Calculated properties

Formula	Space group	System	Method	Migration barrier (in all three dimensions) [eV]	Top of the highest hop in which the guest moves [eV]	Activation energy of diffusion [eV]	Vacancy formation energy [eV]	Solute-vacancy binding energy (positive if they attract) [eV]
Mo	Im-3m	Zn migration by the vacancy mechanism, bcc, on Mo's site, paired with a vacancy of Mo	r2SCAN meta-GGA	1.58	0.50	4.43	3.07	0.22